Simulation summary

formula & system & functional & result \\
\hline
wurtzite AlN with In on 4.17% of the cation sites and Y on 4.17% of the cation sites & stress-free, one quasi-random Al44In2Y2N48 cell & r2SCAN+rVV10 & average AIM (Bader) charge of Al 2.50 e; average AIM (Bader) charge of In 1.54 e; average AIM (Bader) charge of Y 1.98 e; average AIM (Bader) charge of N -2.44 e \\
polar orthorhombic (Pca21) ZrO₂ with Al on 6.25% of the cation sites and compensating vacancies on 1.56% of the O sites & in-plane lattice fixed to the polar phase's (001) plane at +2% biaxial strain, most stable orientation of this phase, one Zr₃₀Al₂O₆₃ special quasirandom structure & r2SCAN+rVV10 & average AIM (Bader) charge of Al 2.59 e; average AIM (Bader) charge of Zr 2.69 e; average AIM (Bader) charge of O -1.36 e \\